First-principles data

DFT (r2SCAN) predicts that interstitial O at the 30° Shockley partial in Si [Fd-3m] (Burgers vector 1/6⟨112⟩, line along ⟨110⟩, glide plane (111), core structure: glide set, with its core atoms paired along the line, one defect per 15.4 Å of line) (remark: this method missed its lab check; may be wrong, to judge by measurements) has a binding energy to the dislocation in charge state 0 (positive = attractive) of 0.92 eV.